DFT results

With WC, we obtain for BaMgN₂Rh₂ (P4/mmm) a DOS within ~0.2 eV of E_F of 0.419 states/eV per atom. Calculations on PbSr₃Te₄ (Pmmm) with GAM (remark: doubtful) yield a hole conductivity effective mass (directional harmonic mean) of 0.233 m_0. With DD-r²SCANH, we obtain for RaBaSe2 (R-3m) a computed band gap of 3.64 eV. With r2SCAN, we obtain for Cu₇Ru (Fm3̄m) a DOS within ~0.2 eV of E_F of 0.633 states/eV per atom. Calculations on HfPtSe₆Ti (P312) with optB88-vdW yield a min. optical phonon freq. at Γ (imag. as negative) of -47.62 cm⁻¹. Calculations on Al₃BP₄ (Amm2) with SG4 yield an average volume per atom of 17.9 Å³ per atom. Calculations on O₆Sc₂Sr₃ (I4/mmm) with LDA yield a m_e* of 1.31 m_0. With r2SCAN, we obtain for AgBr₄CoCu (I4̄) (ε_[110] = +3%, uniaxial) a magnetization M of 0.43 Bohr magnetons per atom. With r2SCAN, we obtain for Ca₄CdTe₅ (I4/mmm) (remark: without LO-TO splitting) a highest phonon wavenumber at q = 0 (without LO–TO splitting) of 189 cm⁻¹. Calculations on CuMoNi (P6̄m2) with PBEsol yield an elastic stiffness c13 of 123.5 GPa, an elastic stiffness c33 of 499.9 GPa, an elastic stiffness c44 of 77.65 GPa, a ν (Hill average) of 0.299, a longitudinal wave velocity of the polycrystalline aggregate of 6.255 km/s and a transverse sound velocity v_t of the polycrystalline aggregate of 3.346 km/s. Calculations on Cd₄PbSeTe₄ (Imm2) with DD-r²SCANH yield a computed band gap of 2.08 eV. With r²SCAN+rVV10, we obtain for BaCd₃O₄ (Cmmm) an average volume per atom of 17.5 Å³ per atom.